Calculated properties

α-cristobalite SiO2(101) with 4.9 single silanols per nm², C atom (in a molecule with no bond to the surface; bonded to H and 2 C; one of 5 alike) of intact adsorbed PhSH, coverage 0.61 per nm²; PBEsol ΔSCF on r²SCAN+rVV10 geometries (remark: its lab check passed, but had no case like this); core-level C 1s binding energy (from the vacuum level of the adsorbate-free surface, calibrated to one measured line): 290.21 eV
α-Al2O3 (0001) (hydroxylated, bridging OH: 15.3 nm⁻²), C atom (in C9H21O3Ti; bonded to 3 H and C; one of 6 alike) of the adsorbed product of the step O-H* + Ti(OiPr)4 → O-Ti(OiPr)3* + iPrOH, surface coverage 0.73 nm⁻²; HSE06 ΔSCF on r²SCAN+rVV10 geometries (remark: its lab check passed, but had no case like this; the product may have lower forms); core-level C 1s binding energy (from the vacuum level of the adsorbate-free surface, calibrated to one measured line): 289.01 eV
bare monoclinic HfO2(-111), C atom (bonded to 2 H, C and Al; C-C 1.54 Å, C-Al 2.00 Å) of intact adsorbed AlEt3, coverage 0.76 per nm²; HSE06 ΔSCF on r²SCAN+rVV10 geometries (remark: its lab check passed, but had no case like this); core-level C 1s binding energy (from the vacuum level of the adsorbate-free surface, calibrated to one measured line): 288.62 eV
adsorbate-free Ru (0001) facet, C atom (in C12H10Mo; bonded to H, 2 C and Mo, and to Ru of the surface) of reacted Mo(C6H6)2 (split into C12H10Mo (on Ru) and 2 × H (on Ru)), surface coverage 0.99 nm⁻²; PBEsol ΔSCF on r²SCAN+rVV10 geometries (remark: its lab check passed, but had no case like this; other products may be lower); core-level C 1s binding energy (from the Fermi level, calibrated to one measured line): 284.27 eV
H-terminated Si(100)-(2×1) (one H per dimer atom), C atom (in C9H24HfN3; bonded to 3 H and N; one of 3 alike) of the adsorbed product of the step Si-H* + Hf(NEtMe)4 → Si-Hf(NEtMe)3* + HNEtMe, surface coverage 0.85 nm⁻²; PBEsol ΔSCF on r²SCAN+rVV10 geometries (remark: its lab check passed, but had no case like this; the product may have lower forms); core-level C 1s binding energy (from the vacuum level of the adsorbate-free surface, calibrated to one measured line): 290.29 eV
adsorbate-free Ir (111) facet, C atom (in CH3; bonded to 3 H, and to Ir of the surface) of the adsorbed product of the step Pt(MeCp)Me3 → Pt(MeCp)Me2* + Me*, surface coverage 0.98 nm⁻²; r²SCAN ΔSCF on r²SCAN+rVV10 geometries (remark: its lab check passed, but had no case like this; the product may have lower forms); core-level C 1s binding energy (from the Fermi level, calibrated to one measured line): 282.84 eV
adsorbate-free Mo (110) facet, C atom (bonded to 3 H and C; C-C 1.52 Å) of intact adsorbed ZnEt2, surface coverage 0.89 nm⁻²; r²SCAN ΔSCF on r²SCAN+rVV10 geometries (remark: its lab check passed, but had no case like this; at best metastable, as a reacted form is lower); core-level C 1s binding energy (from the Fermi level, calibrated to one measured line): 284.50 eV